## 6-cation-layer brookite TiO2(001) slab in vacuum, indices for (a, b, c) = (9.2, 5.4, 5.1) Å, 2 NH3(ads) per 50 Å² on each side
r²SCAN+rVV10 results
remark: not checked against measurements; these methods wrongly put other TiO2 phases below rutile
total energy referenced to the bulk P42/mnm rutile phase and isolated NH3 molecules (T = 0 K): 136.6 meV per cation
ΔE_bulk of the parent crystal vs. rutile (P42/mnm): -15.8 meV per cation